Calculated properties

Crystal & System & Theory & Remark & Relative energy with respect to the wurtzite phase [meV per formula unit] \\
\hline
Sr-Sn co-doped h-BN-like GaN (4.17% Sr, 4.17% Sn of cation sites), constrained to be planar & zero stress, one Ga44Sr2Sn2N48 special quasirandom structure (SQS) & LDA & not checked against measurements & 448.1 \\